Calculations on cubic Sc2IrIn intermetallic (Fm-3m) with r2SCAN+rVV10 yield a net magnetization of 0.00 Bohr magnetons per atom.
Calculations on CuBe2BS4 (I-4) with r2SCAN+rVV10 yield a net magnetization of 0.00 Bohr magnetons per atom.